- chalcopyrite CuAlS2 (I-42d), (101) surface, against: water: HSE06, with the vacuum from r2SCAN+rVV10 IP_HSE06 6.29 eV, E_vac − EC (HSE06) 3.15 eV
- BiTeI (#156): r2SCAN+D4 cell volume per atom 39.0 Å³ per atom
- CsPt2Si2 (#139): r2SCAN meta-GGA magnetization M 0.00 μB/atom
- Os3Ir on Os(0001) at 400 °C and 100 Pa: VASP (RPBE) lowest ΔE for place exchange with the second layer 0.66 eV, O + H reaction barrier 1.45 eV, forward activation energy of the OH + H step 0.97 eV, log₁₀ of the cleaning time t_clean in s 0.48
- Nb3Rh2Bi2 (#123): r2SCAN+rVV10 cell volume per atom 21.2 Å³ per atom
- Tl3VS4 (#217): r2SCAN+rVV10 magnetization M 0.00 μB/atom
- MoN2 (P63/mmc), (10-12) surface: r2SCAN meta-GGA surface energy 2.68 J m⁻²
- (100) Ca5Au4 surface (#14): DFT (PBE) surface energy 0.54 J m⁻²
- Y2Ni2I (#187): r2SCAN+rVV10 (remark: the magnetic order is undecided) magnetization M 0.12 μB/atom
- Fe3GeTe2 (#194): r2SCAN+rVV10 formation energy per atom -0.08 eV per atom
- crystal of SnS grown at anion share 0.9 and a temperature of 700 °C, with sodium doping of 10^20.2 per cm³: HSE (33% exact exchange) defect energies in mass action base-10 logarithm of the hole concentration per cm³ 20.21, common logarithm of the compensating charge per cubic centimetre 17.52
- ZrTa3C4 (#12): r2SCAN meta-GGA cell volume per atom 11.5 Å³ per atom
- Sr2Ca(BO3)2 (C2/m): r2SCAN meta-GGA cell volume per atom 12.6 Å³ per atom
- Na2Sc3Au4 (I4/mmm), (001) surface: r2SCAN+rVV10 WF 2.79 eV
- CeEuRu6B4 (#47): r2SCAN meta-GGA calculated density 9.86 g/cm³, decomposition energy ΔEd (compound minus competing phases) 11 meV atom⁻¹, E_coh per atom 6.17 eV per atom, total density of states (TDOS) at EF 0.77 per eV per atom
- carbon-doped hBN (C replacing B at (0,-1), (1,-1), (1,1) and N at (0,-2), (0,0), (1,0)) subjected to (+2.5, +2.5)% strain: r2SCAN Berry phase and orbital centroids dipole moment difference between excited and ground states 14.0 D
- BaBeS2 (#14): r2SCAN+rVV10 formation energy per atom -1.80 eV per atom
- EuSi2S2 (#164): r2SCAN meta-GGA cell volume per atom 23.8 Å³ per atom
- HfO2: monoclinic HfO2 with 1 Si and 2 H added, and 1 Hf and 1 O removed, in charge state −2, structure add84e: r2SCAN meta-GGA relative energy (starting structure = 0) -3.49 eV
- (100) Pt3CuB surface (#221): r2SCAN meta-GGA surface energy 0.94 J m⁻²
- AcIr3B2 (#191): r2SCAN meta-GGA formation energy per atom -0.59 eV per atom
- (331) Ca2RuPd surface (#225): r2SCAN+rVV10 surface energy 0.97 J m⁻²
- Br|Si4|Br at −1% strain with 5×10¹² holes per cm²: VASP (PBE, rigid bands) energy-gap Stark shift -53 meV, gate electrode voltage -0.933 V, CET 1.62 nm
- Ag on Pd(100), at 252 K and 0.01 ML/s: PBE hop and exchange barriers with kinetic Monte Carlo fraction of atoms exchanged into the seed layer 0.0 %
- GaN:Mg,Ge ([Mg] = 10^17.2 cm⁻³, [Ge] = 10^16.75 cm⁻³) grown at 700 °C with anion share 1: our DFT code (r2SCAN) Fermi energy εF at a temperature of 300 K 0.230 eV, acceptor binding energy 0.218 eV
- La2IrGe2 (#63): r2SCAN+rVV10 largest atomic magnetic moment 0.16 μB, saturation magnetization 0.00 T, magnitude of the spin polarisation of the Fermi-level density of states 0.0 %, ferromagnetic stabilization energy relative to the lowest competing magnetic order -5.9 meV per magnetic atom
- H|Si1Ge2Si1|F at +3% strain with 10.5×10¹² electrons per cm²: our DFT code (LDA, charged gate) energy-gap Stark shift -44 meV
- Ti4As5 (#187): r2SCAN meta-GGA cell volume per atom 18.3 Å³ per atom
- Li2CaO2 (#164): G0W0 with the Bethe-Salpeter equation (from r2SCAN) theoretical Eg^opt (G0W0+BSE) 6.91 eV, lowest G₀W₀-BSE excitation energy at Q = 0 6.91 eV, theoretical exciton binding energy Eb accounted for in the optical band gap 0.81 eV
- Ti2InN MAX phase: r2SCAN+rVV10 magnetization M 0.00 μB/atom
- (0001) TlScS2 surface (#164), same facet, different termination: r2SCAN+rVV10 (remark: may be polar) surface energy 0.85 J m⁻²
- (100) BaPt surface (#225): DFT (PBE) E_vac − E_VBM 4.01 eV